First-principles data

Q: What does r²SCAN+rVV10 give for CsAuAl$_2$Br$_8$ (space group R$\bar{3}$)?
A: The centre of gravity of the occupied Br 4p states with respect to the top of the valence band is -2.55 eV.